DFT results

## La_Ni in a-Ni50Ta50, avg. over sites
PBEsol on r²SCAN geometries results
remark: not checked against measurements; a learned potential made the glass; some hops differ from the host atom's; only 1 site gave a value; sites were chosen for an easy hop of the host's atom
binding energy to a neighboring Ni vacancy (positive = attractive): 0.45 eV

## Pt_Ni in a-Ni55W45, avg. over sites
r2SCAN meta-GGA results
remark: not checked against measurements; a learned potential made the glass; only 1 site gave a value; sites were chosen for an easy hop of the host's atom
binding energy to a neighboring Ni vacancy (positive = attractive): -0.05 eV
migration barrier into a neighboring Ni vacancy: 2.02 eV

## Sb_Ni in a-Ni50Zr50, avg. over sites
RPBE on r²SCAN geometries results
remark: not checked against measurements; a learned potential made the glass; only 1 site gave a value; sites were chosen for an easy hop of the host's atom
binding energy to a neighboring Ni vacancy (positive = attractive): -0.02 eV
migration barrier into a neighboring Ni vacancy: 0.59 eV

## Si_Ni in a-Ni50Zr50, avg. over sites
RPBE on r²SCAN geometries results
remark: not checked against measurements; a learned potential made the glass; only 2 sites gave a value; sites were chosen for an easy hop of the host's atom
binding energy to a neighboring Ni vacancy (positive = attractive): 0.05 eV
migration barrier into a neighboring Ni vacancy: 0.70 eV